When the (001) facet of Sc2Ti2SbAs (I4mm) (top layer Sc, then Sb and, on the other side, top layer Sc, then As) is calculated with r2SCAN, the mean surface excess energy per unit area is 1.06 J m-2 and the mean surface stress (f_xx + f_yy)/2 (tension positive) is -0.6 N/m.
When the (111) facet of half-Heusler ThNiSn (top layer Sn, then Ni and, on the other side, top layer Th, then Ni) is calculated with r2SCAN, the mean surface excess energy per unit area is 1.63 J m-2, the E_SS − E_V (filled surface states) is 0.17 eV and the mean surface stress (f_xx + f_yy)/2 (tension positive) is 1.3 N/m.
We ran r2SCAN on the (001) facet of La2Pd3AlSi4 (P-4m2) (top layer half a layer of La, then Pd and, on the other side, top layer half a layer of La, then Si) and found that its mean surface excess energy per unit area is 1.58 J m-2 and its mean surface stress (f_xx + f_yy)/2 (tension positive) is 1.0 N/m.
We ran r²SCAN+rVV10 on the (0001) surface of Bi2Ge3Te6 (R3m) (ending in Te over Ge, Te, Bi, Te, Bi, Te, Ge, Te and Ge and, on the other side, ending in Te over Ge, Te and Ge) and found that its mean surface excess energy per unit area is 0.16 J m-2, its cleavage energy is 19.8 meV/Å² and its mean surface stress (f_xx + f_yy)/2 (tension positive) is 0.4 N/m.